## hafnium nitride (HfN) (Fm-3m), pure shear stress on the (110) plane in the [1-10] direction
DFT-r2SCAN results
remark: past the first instability in r2SCAN
shortest Hf-N distance (among the unstrained crystal's neighbours, at the highest stress): 2.15 Å
longest Hf-N distance (among the unstrained crystal's neighbours, at the highest stress): 2.51 Å